First-principles data

With r2SCAN+rVV10 with HSE06 band edges, we obtain for a NbRuSb(110) [F-43m]/BAs(110) [F-43m] stack an E_v(NbRuSb) - E_v(BAs) of -0.0640 eV and an E_c(NbRuSb) - E_c(BAs) of -0.825 eV.
Calculations on Fdd2 Ba3P4(110) on Pmc21 InGaN2(010) [wurtzite (10-10)] with r2SCAN+rVV10 with HSE06 band edges yield an E_v(Ba3P4) - E_v(InGaN2) of 1.66 eV and an E_c(Ba3P4) - E_c(InGaN2) of 1.14 eV.